Calculated properties

r2SCAN predicts that an O atom (bonded to 1 In, 1 Ga and 1 Zn; 2.81 Å from the defect) at interstitial H (charge -1; as a hydroxyl; nearest metals Zn at 2.5 Å, Zn at 2.5 Å, Ga at 2.7 Å, In at 2.9 Å and Ga at 3.0 Å) in amorphous InGaZnO4 (a-InGaZnO4) (remark: such values missed their lab check; a learned potential made the glass; it may ionize in a larger cell; metals trap two of the electrons, and in HSE06 such forms are almost never as stable as charge +1) has a quadrupole coupling C_Q of ¹⁷O of 4.73 MHz and a field-gradient asymmetry η of 0.73.